DFT results

Task: estimate the r²SCAN on HSE06 geometries result for a missing O atom in alpha-quartz SiO₂ (charge -1, spin 1/2, about C1 symmetry, nucleus: O with 2 Si at 1.60 to 1.70 Å, 3.8 Å from the atom with the most spin) (remark: a lower, rearranged state exists; in a test radical the isotropic part was over 25% off the all-electron value).
Answer: isotropic ¹⁷O hyperfine coupling a -69.4 MHz and axial ¹⁷O hyperfine coupling b (A∥ = a + 2b) -12.6 MHz

Q: What does DD-PBE0 on HSE06 geometries give for Fe at an interstitial site in monoclinic HfO₂ (#14) (charge 0, spin 1, about C1 symmetry, nucleus: O with 1 Fe at 2.04 Å and 4 Hf at 2.16 to 2.32 Å, 2.04 Å from the atom with the most spin)?
A: The isotropic ¹⁷O hyperfine coupling a is -10.3 MHz, the axial ¹⁷O hyperfine coupling b (A∥ = a + 2b) is -0.85 MHz, the quadrupole coupling eQVzz/h of ¹⁷O is -2.09 MHz and the net spin on the atom (in its Voronoi cell) is -0.003 electrons.